Computed values

## Nb (single atom) / free-standing 1L h-BN with one V_B, as-landed position, N_sheet = 71 with PBC
HSE06+rVV10 on r2SCAN+rVV10 geometries results
highest filled level relative to the vacuum (on the atom's side): -4.15 eV
lowest empty level relative to the vacuum (on the atom's side): -2.40 eV